Computed values

## otherwise H-passivated 4H-SiC(000-1) surface with bilayer-high steps, reaction GeH4(g) → GeH3* + H* (dissociative adsorption; GeH3 goes to the C atom and H to the Si atom) at an atom of a step's edge and a top atom bonded to it (bare Si and bare C), 2.62 nm² cell
r2SCAN+rVV10 results
Ge-C bond length of the newly formed bond in the product: 1.96 Å
H-Si bond length of the newly formed bond in the product: 1.50 Å

## (2×1) Ge(100) with one hydrogen atom chemisorbed on each atom of the surface dimers, etch step (*Ge)2(*GeH)GeH + CF2(g) → (*Ge)(*GeH)GeH-CF2-*Ge (CF2 inserting into the Ge-Ge back bond), 1.28 nm² cell
r2SCAN+rVV10 results
length of the new Ge-C bond in the product (shorter of two): 1.98 Å
length of the new Ge-C bond in the product (longer of two): 2.03 Å